A random substitutional alloy of TaxW1−xB (x = 0.733) (space group Cmcm, orthorhombic) was studied in r2SCAN meta-GGA, where its mixing energy equals -8.3 meV atom⁻¹, its ΔH_mix/[x(1 − x)] equals -0.085 eV per shared site, its ρ_calc equals 14.58 g/cm³ and its relative volume deviation from Vegard's law equals -0.2 %.